First-principles data

HSE06 predicts that H_i near the a-La2O3/a-SiO2 interface (a-La2O3 side, 1.6 Å from interface 1, nearest neighbors 1 La and 1 O (q = +1), 3 La (q = -1)) (remark: one site in one model; the H stays a proton, with its electrons on the stack's own atoms; this method missed its lab check) has an A_iso(139La) of the atom with the highest spin population, q = 0 of 326.5 MHz.